DFT results

| compound | space group | case | theory | remark | result |
|---|---|---|---|---|---|
| Al1 O4 W1 | P21/c, No. 14 | (010) surface, film thickness 6.8 Å | HISS | - | average DOS within approximately ±0.2 eV of the Fermi level 0.377 states/eV per atom |
| Al1 La1 O6 W1 | P312, No. 149 | (11-20) surface, film thickness 10.1 Å | HISS+SOC | - | IP 8.66 eV |
| C1 Sc2 | P-3m1, No. 164 | P_C center, substituted fraction x = 1/9 | HISS | - | average DOS within approximately ±0.4 eV of the Fermi level 0.551 states/eV per atom |
| Ni1 Te5 | P2/m, No. 10 | - | PBEsol+DMFT | - | largest persistent d-electron local moment in the paramagnet 0.085 μ_B; largest instantaneous d-shell moment m_inst 1.011 μ_B; QP mass enhancement 1.085 |
| Al1 In1 Te3 | R3m, No. 160 | - | rVV10 | - | mean atomic volume 30.1 A^3/atom |
| Au1 Ge1 Hf4 N2 | P-6m2, No. 187 | (11-20) surface, film thickness 4.8 Å | r2SCAN | - | workfunction 3.46 eV |
| Nb1 Rh1 Ru1 Sc1 | F-43m, No. 216 | neutral Sc_Ru center, calculated in a cell of 32 atoms | HSE12s | - | average DOS within approximately ±0.4 eV of the Fermi level 0.721 states/eV per atom |
| Ge2 La1 Ru2 Sr1 | P4mm, No. 99 | neutral V_Sr center, calculated in a cell of 24 atoms | PBEsol | - | average DOS within approximately ±0.4 eV of the Fermi level 0.565 states/eV per atom |
| Hf8C3N3S2 | P-3m1 | neutral Hf vacancy (next to 6 N), 48-atom cell, from the pure elements | HSE06 | doubtful: it includes the strain energy of another functional's geometry | E_form 1.87 eV |
| Al3 Ti2 Zn1 | P2/m, No. 10 | - | HSE12s | - | average DOS within approximately ±0.4 eV of the Fermi level 0.334 states/eV per atom |
| Cd2 Cu1 Ga1 Te4 | I-42m, No. 121 | - | HSE06 | - | lattice parameter along the a axis 6.284 Å; cell length c 12.70 Å; theoretical density 5.753 g/cc; mean nearest-neighbour distance 2.684 Å; average distance from Te to its 4 nearest neighbors 2.733 Å |
| trigonal BiB2O4F | P3_2 | boron-site zinc (next to 1 F and 3 O), site fraction 1/6 | TM | - | total spin moment per cell 1 μ_B; maximum local spin moment 0.477 μ_B |